First-principles data

| Crystal | Functional | Remark | Result |
|---|---|---|---|
| Pt2Ge/gallium nitride (10-10) | r2SCAN with HSE06 band edges | this method failed its lab check | Schottky barrier Φn 1.32 eV; Schottky barrier Φp 1.83 eV |
| zinc(0001)/hexagonal gallium nitride (10-10) Schottky contact | r2SCAN+rVV10 with HSE06 band edges | this method failed a lab check: a barrier's change between two metals on one substrate | Schottky barrier Φn 1.10 eV; Schottky barrier Φp 2.10 eV |
| film of tantalum phosphide (101) on Ag3Sn(100) | r2SCAN+rVV10 | - | work of separation 2.04 J/m2; shortest interatomic distance across the interface 2.43 Å; Φ(TaP) − Φ(Ag3Sn) 0.17 eV |
| film of PtCoO2(0001) on Lu2WO6(001) | r2SCAN+rVV10 | - | shortest interatomic distance across the interface 1.98 Å; dipole-induced potential shift at the interface 0.60 eV |
| Cu3Co/a-HfO2 interface | DFT (r2SCAN) | a learned potential made the glass | vacuum WF of the gate electrode with the dielectric removed 4.265 eV; unrelaxed work of separation 1.390 J/m2 |
| film of BaNb4O6(100) on ScAlN2(110) [wurtzite (10-10)] | r2SCAN+rVV10 | - | shortest interatomic distance across the interface 1.83 Å; dipole-induced potential shift at the interface 0.92 eV |
| film of trinickel phosphide (100) on scandium nitride (100) | r2SCAN+rVV10 | - | shortest interatomic distance across the interface 1.91 Å; dipole-induced potential shift at the interface 1.35 eV |
| film of titanium nitride (100) on zinc(0001) | r2SCAN+rVV10 | - | work of separation 1.07 J/m2; shortest interatomic distance across the interface 2.17 Å; Φ(TiN) − Φ(Zn) -1.44 eV |
| film of ScPt3(100) on vanadium(100) | r2SCAN+rVV10 | - | work of separation 5.40 J/m2; shortest interatomic distance across the interface 2.45 Å; Φ(ScPt3) − Φ(V) 1.42 eV |
| P3121 GaPO4(0001) on R-3 NaBiO3(0001) | r2SCAN+rVV10 with HSE06 band edges | - | valence-band offset (GaPO4 minus NaBiO3) 0.55 eV; conduction-band offset (GaPO4 minus NaBiO3) 4.62 eV |
| a-La0.5Sc0.5O1.29N0.14 on top of gallium nitride | DFT (r2SCAN) | a learned potential made the glass | insulator mass density ρ 5.031 g/cm³; ε∞ of the gate dielectric 4.410 |
| Pnma LaYO3(100) on Imma Zn2SnO4(010) [spinel (110)] | r2SCAN+rVV10 with HSE06 band edges | - | valence-band offset (LaYO3 minus Zn2SnO4) -0.83 eV; conduction-band offset (LaYO3 minus Zn2SnO4) 2.71 eV |